Calculated properties

[r2SCAN] Ga₂InSb₃ in I-4m2, biaxially strained by +2.4% in the (100) plane: cell length c = 19.25 angstrom, crystallographic density D_x = 5.354 g/cm³, mean distance to the closest neighbouring atom = 2.720 angstrom, distance from gallium to the closest atom in its first coordination shell = 2.690 angstrom, maximum distance from Ga to its first-shell neighbors = 2.729 angstrom, ε_zz (z normal to the (100) plane) = -1.202 %
[LDA] NbCu₂N₂Br in P-6m2, biaxially strained by +4.5% in the (10-10) plane: cell length c = 9.548 angstrom, crystallographic density D_x = 6.841 g/cm³, mean distance to the closest neighbouring atom = 2.113 angstrom, distance from bromine to the closest atom in its first coordination shell = 2.517 angstrom, maximum distance from Br to its first-shell neighbors = 2.517 angstrom, ε_zz (z normal to the (10-10) plane) = -2.842 %